Simulation summary

We ran r²SCAN with a full core hole on an O atom (neighbours Ga at 1.85 Å (which has 4 O), Ga at 1.86 Å (5 O), In at 2.23 Å (6 O)) in amorphous indium gallium zinc oxide with an atomic ratio of In:Ga:Zn = 1:2:1 (undefected host, quenched structure no. 1, broadening width 1 eV, energies corrected to reproduce the experimental peak in ZnO) (remark: such values missed their lab check; a learned potential made the glass) and found that its O K-edge absorption onset at a cross section of 0.25 Mb is 532.15 eV, its centroid energy of the O K-edge absorption spectrum between 528 and 548 eV is 538.51 eV, its X-ray absorption peak energy E_p (O K edge, 1st of 2 peaks) is 533.5 eV and its O K-edge absorption peak energy (2nd of 2 peaks) is 537.3 eV. When cleavage of the CH2Cl–Br bond in gas-phase CH2ClBr is calculated with ωB97M-V//ωB97X-D3(BJ) (remark: not checked against measurements), the bond cleavage energy at 0 K is 2.65 eV. When IrOBr4⁻(g) → IrBr4⁻(g) + O(g) is calculated with ωB97M-V//ωB97X-D3(BJ) (remark: not checked against measurements; unsure, as CCSD(T) disagrees), the dissociation energy (T = 0 K) is 2.92 eV. When the reaction Si-O + H2O → Si-OH + H-O of one molecule with one Si-O bond in HfSiO4 with an amorphous structure (one representative site: d(Si–O) = 1.61 Å, attacked Si neighbors 4 O, leaving O neighbors 1 Si + 2 Hf, ∠Si–O–X = 96°, 159° from this bond) is calculated with r²SCAN on r²SCAN+rVV10 geometries (remark: not checked against measurements; a learned potential made the glass; other bonds change too; the search is unsure in glasses with a metal), the reactant complex energy with respect to the isolated molecule and the empty glass is 0.30 eV. When a Pt_Ni center in Ni2Si in Pnma (Ni site, Wyckoff 4c, nearest neighbor Si, d_NN = 2.29 Å) is calculated with r²SCAN (remark: not checked against measurements), the formation energy relative to the most stable Pt site in the extreme Ni-rich limit, where a native defect has zero formation energy is 0.07 eV, the formation energy relative to the most stable Pt site in the extreme Si-rich limit, where a native defect has zero formation energy is 0.07 eV and the ΔE_f relative to the most stable Pt site (midpoint chemical potentials) is 0.07 eV. We ran transition-state theory on rev-vdW-DF2//r²SCAN+rVV10 on the reaction MoCl5 → MoCl4* + Cl* at a full inhibitor layer of acetic acid (bound by AcOH + OH* → C2H3O2* + H2O; 3.8 per nm²) on disordered RuO2 layer on Ru(0001), with 3.8 OH per nm² (a model of ruthenium's native oxide) (1.57 nm² cell, gas at 10 Pa) (remark: not checked against measurements; its electronic state is in doubt; one patch of a glass that a learned potential made; other bonds change too; with estimated vibrations) and found that its log10 of the rate constant from the adsorbed state in s⁻¹ at 400 °C is 11.8, its common logarithm of the rate coefficient for the reverse process (per second) at 400 °C is 8.2 and its log10 of the forward turnover frequency in s⁻¹ at 400 °C, neglecting the reverse reaction is 4.0. When an O atom (bonded to 3 In and 1 Ga at 1.99 to 2.58 Å) in amorphous indium gallium zinc oxide with an atomic ratio of In:Ga:Zn = 2:2:1 (quenched structure 5, no defects) is calculated with r²SCAN (remark: such values missed their lab check; a learned potential made the glass), the ¹⁷O quadrupole coupling constant (C_Q) is 3.28 MHz and the EFG asymmetry parameter η is 0.70. When an In atom (with a share of the trapped electrons; neighbours O at 2.09, 2.13, 2.31 and 2.32 Å; nearest metal Zn at 2.60 Å; 4.65 Å from the defect) at interstitial H (charge -1; as a hydroxyl; nearest metals Zn at 2.4 Å, Zn at 2.5 Å, Zn at 2.6 Å, Ga at 2.6 Å and Zn at 3.0 Å) in amorphous indium gallium zinc oxide with an atomic ratio of In:Ga:Zn = 1:3:6 is calculated with HSE06 ΔSCF on r²SCAN geometries (remark: not checked against measurements; a learned potential made the glass; metals trap two of the electrons, and in HSE06 such forms are almost never as stable as charge +1; includes a lasting rearrangement of the glass; without the cell's charged background, about 0.2 eV higher per unit of positive charge), the In 3d BE shift vs. mean In BE of the defect-free film is -0.77 eV. When Mg/Ta co-doped rocksalt GaN with 25% Mg and 12.5% Ta on the cation sites (fully relaxed Ga30Mg12Ta6N48 supercell, one special quasi-random structure) is calculated with r²SCAN (remark: the same calculation in r2SCAN+rVV10 missed its lab check), the total energy relative to the wurtzite structure is 426.5 meV per formula unit. We ran r²SCAN+rVV10//rev-vdW-DF2 on *CH2C(O)CHCHCHCH + *O → *CHCHCHCHC(CH)O + *OH on Ir(211) (remark: the same calculation in rev-vdW-DF2 missed its lab check; a much lower path may exist) and found that its activation energy relative to the separately adsorbed reactants is 1.86 eV. When NbIr3 in Pm-3m (relaxed using the r2SCAN functional) is calculated with GGA-PBEsol, the Fermi velocity averaged over the Fermi surface is 7.50 ×10⁵ m/s. When the reaction Hf(NMe2)4 → C8H23HfN4* + H* (by C-H scission; Hf(NMe2)4 = tetrakis(dimethylamido)hafnium) at a full inhibitor layer of benzaldehyde (bound by benzaldehyde → C7H5O* + ½ H2; 2.0 per nm²) on W(110) (clean surface) (A = 1.48 nm², P = 10 Pa) is calculated with transition-state theory on r²SCAN+rVV10 (remark: not checked against measurements; assumes that the H is carried off; with estimated vibrations), the log10 of the net turnover frequency in s⁻¹ at 150 °C, neglecting competing reactions is -0.3, the log10 of the net turnover frequency in s⁻¹ at 250 °C, neglecting competing reactions is -1.5 and the log10 of the net turnover frequency in s⁻¹ at 350 °C, neglecting competing reactions is -2.4. We ran r²SCAN+rVV10 on the reaction Si-H* + SiMe3(NMe2) → Si-NMe2* + SiHMe3 (SiMe3(NMe2) = (dimethylamino)trimethylsilane) on α-cristobalite SiO2(101) surface with 4.9 Si-H groups per nm² (A = 1.63 nm² per cell) (remark: this method missed its lab check on barriers) and found that its reaction barrier from the adsorbed state is 1.41 eV and its apparent barrier (transition state vs. separated reactants) is 0.98 eV. When Mg-doped monoclinic Hf0.5Zr0.5O2 (P21/c) with Mg on 6.25% of cation sites and charge-compensating vacancies on 3.12% of O sites (in-plane lattice fixed to the polar phase's (001) plane at +2% biaxial strain, most stable orientation of this phase, one Hf15Zr15Mg2O62 special quasirandom structure) is calculated with r²SCAN (remark: not checked against measurements), the shortest lattice parameter of the pseudocubic cell is 5.137 angstrom, the b_pc (a_pc ≤ b_pc ≤ c_pc) is 5.157 angstrom and the longest pseudocubic lattice parameter is 5.341 angstrom. We ran GGA-PBEsol on diffusion of Mo-site vanadium via Mo vacancies in Mo in Im-3m (path: the lowest for long-range travel) and found that its activation barrier for hopping is 1.40 eV. We ran DD-r²SCAN on interstitial N in diamond cubic Si in Fd-3m (net spin 1 μB at charge 0 and 0 μB at charge -1, in a metastable form at charge 0) (remark: such values missed their lab check) and found that its Franck–Condon shift d_FC in charge state 0, from the geometry of charge state -1 is 0.13 eV, its Huang–Rhys factor in charge state 0, starting from the geometry of charge state -1 is 5.5, its effective phonon frequency ħΩ for charge state 0 in the 0/-1 configuration coordinate diagram is 23 meV, its Franck–Condon shift d_FC in charge state -1, from the geometry of charge state 0 is 0.13 eV, its Huang–Rhys factor in charge state -1, starting from the geometry of charge state 0 is 7.0 and its effective phonon frequency ħΩ for charge state -1 in the 0/-1 configuration coordinate diagram is 19 meV. We ran r²SCAN on LaRh3Si2 in P6/mmm (r2SCAN structure) and found that its ballistic-limit conductance per cross-sectional area, current crossing the (0001) plane is 0.673 ×10¹⁵ S/m², its ballistic-limit conductance per cross-sectional area, current crossing the (10-10) plane is 0.238 ×10¹⁵ S/m², its ballistic-limit conductance per cross-sectional area, current crossing the (11-20) plane is 0.239 ×10¹⁵ S/m² and its ballistic-limit conductance per cross-sectional area, current crossing the (10-11) plane is 0.571 ×10¹⁵ S/m². We ran RPBE-D3//r²SCAN+rVV10 on AlMe2Cl adsorbed on AlN(10-10), with one NH2 on each top Al and one H on each top N (coverage 1.08 per nm², intact) (remark: not checked against measurements; counts from the monomer, though the vapour can be largely dimers) and found that its E_slab+ads − E_slab − E_ads,free is -1.65 eV. We ran ωB97X-D3(BJ) on the gas-phase reaction CoCp(CO) + Si(OH)(NH2)3 → CoH(OSi(NH2)3)Cp(CO) (second reactant: a molecular model of a silanol on nitride; surface modeled: silicon nitride) and found that its Hirshfeld charge on Co in the product is 0.13 e. When wurtzite GaN with Zn on 16.7% of the cation sites and Ti on 16.7% of the cation sites ((0001) film at -2% biaxial strain, one quasi-random Ga32Zn8Ti8N48 cell, single domain) is calculated with r²SCAN+rVV10 (remark: not checked against measurements), the piezoelectric constant e33 is 0.59 C/m², the piezoelectric constant e31 is -0.59 C/m², the piezoelectric constant e15 is -0.33 C/m² and the e31,f is -0.79 C/m². We ran B2GP-PLYP-D3(BJ)//ωB97X-D3(BJ) on the gas-phase dissociative ionization e⁻ + SiMeCl3 → SiCl3 + CH3⁺ + 2 e⁻ (remark: not checked against measurements) and found that its thermochemical onset at 0 K is 13.70 eV. We ran r²SCAN+rVV10 with spin–orbit coupling on P substitutional at the S site of freestanding single-layer 2H-MoS2 (remark: such values missed their lab check) and found that its E(0/+) - E_VBM is -0.36 eV, its E_CBM - E(0/+) is 2.09 eV, its ε(+1/0) − E_vac is -6.49 eV, its E(−/0) - E_VBM is 0.56 eV, its E_CBM - E(−/0) is 1.17 eV and its ε(0/-1) − E_vac is -5.56 eV. When cyclo[C(CH)CCCHCH] adsorbate on the Si-terminated (111) surface of NiSi2 is calculated with RPBE//rev-vdW-DF2 (remark: the same calculation in rev-vdW-DF2 missed its lab check), the E_f (vs. CH4(g), H2(g)) is 9.96 eV. When the (221)/[1-10] symmetric tilt GB of rutile TiO2 is calculated with GGA-PBEsol (remark: not checked against measurements; may depend on the cell's size), the specific grain boundary energy is 0.936 J m⁻².